Calculated properties

r2SCAN gives Th(AsO4)F (C2/m) a theoretical E<sub>g</sub> (direct) of 5.18 eV and a bandgap calculated with spin–orbit coupling (SOC) of 5.20 eV.
r2SCAN predicts that Ta<sub>6</sub>PtIn (No. 200) has a real part of the dielectric constant at a wavelength of 633 nm of -3.4 and an ε<sub>2</sub> at 633 nm of 33.
r2SCAN gives Sr2Pb7O16 (R-3) a ΔH<sub>f</sub> of -1.36 eV/atom.
r2SCAN predicts that Eu<sub>5</sub>Pt<sub>2</sub> (No. 15) has a bulk resistivity times mean free path along the axis where the product is largest of 51.1 ×10⁻¹⁶ Ω m² and a degree of spin polarization of the current of -24 %.
r2SCAN gives Ba<sub>2</sub>Sn<sub>3</sub>O<sub>8</sub> (No. 12) a conduction-band density-of-states effective mass of 0.39 m_0, an effective DOS N<sub>c</sub> (T = 300 K) of 6e+18 cm^-3, a splitting between the lowest and second-lowest conduction bands of 3.10 eV, a hole effective mass of 2.7 m_0, a hole DOS effective mass of 4.4 m_0 and an effective DOS N<sub>v</sub> (T = 300 K) of 2.3e+20 cm^-3.
r2SCAN with spin–orbit coupling predicts that MnNi<sub>3</sub>Zn<sub>2</sub> (No. 123) has a spin magnetization μ₀M of 0.85 T.
r2SCAN gives SrMgIn<sub>2</sub> (No. 62) an unscreened free-electron (Drude) plasma energy of 2.54 eV, an unscreened plasma energy (minimum over polarisation directions) of 2.22 eV, an energy of the lowest-lying plasmon of 10.97 eV, a −Re(ε)/Im(ε) at a wavelength of 633 nm of 0.24, an absorptance averaged over the solar spectrum in the opaque limit of 36 % and a fraction of daylight transmitted by a 10-nm-thick film of 14 %.
r2SCAN gives Pd<sub>7</sub>O<sub>8</sub> (No. 200) a theoretical electronic band gap of 0.00 eV.